{"formula": "ordered Sb4Se0.5S2.5", "sg": "C2/m, monoclinic", "xc": "r²SCAN+D3(BJ)", "average Sb-site bond length (6 nearest neighbors) [angstrom]": 2.999}
{"formula": "SrSbO3", "sg": "C2/m, monoclinic", "xc": "DFT (r2SCAN)", "average Sb-site bond length (6 nearest neighbors) [angstrom]": 2.127}
{"formula": "La6Sb3PSe2", "sg": "C2/m, monoclinic", "xc": "DFT (r2SCAN)", "average Sb-site bond length (6 nearest neighbors) [angstrom]": 3.220}
{"formula": "SrBaSb2O6", "sg": "Cm, monoclinic", "xc": "DFT (r2SCAN)", "average Sb-site bond length (6 nearest neighbors) [angstrom]": 2.130}
{"formula": "Sb4S2TeSeCl4", "sg": "Cm, monoclinic", "xc": "HSE06+D3", "average Sb-site bond length (6 nearest neighbors) [angstrom]": 2.862}
{"formula": "AuSr2SbO6", "sg": "C2/m, monoclinic", "xc": "DFT (r2SCAN)", "average Sb-site bond length (6 nearest neighbors) [angstrom]": 2.000}
{"formula": "Sb8SeS5Te6", "sg": "Pm, monoclinic", "xc": "r²SCAN+D3(BJ)", "average Sb-site bond length (6 nearest neighbors) [angstrom]": 2.915}
{"formula": "YSbCu2Te4", "sg": "P2/m, monoclinic", "xc": "DFT (r2SCAN)", "average Sb-site bond length (6 nearest neighbors) [angstrom]": 3.064}
{"formula": "InSbP2O8", "sg": "C2/m, monoclinic", "xc": "hybrid DFT (HSE06)", "average Sb-site bond length (6 nearest neighbors) [angstrom]": 1.956}
{"formula": "GdSbO4", "sg": "P2/c, monoclinic", "xc": "DFT (PBEsol)", "average Sb-site bond length (6 nearest neighbors) [angstrom]": 2.025}